Simulation summary

When B–F bond scission of BF* to B* + F* over Mo(321) is calculated with rev-vdW-DF2, the boron-fluorine distance in the activated complex (bond being broken) is 1.92 Å, the imaginary frequency of the transition state (magnitude, rigid slab) is 284 1/cm, the net Bader charge of the adsorbate at the transition state is -1.11 e and the ZPE correction to Ea,fwd is -0.03 eV.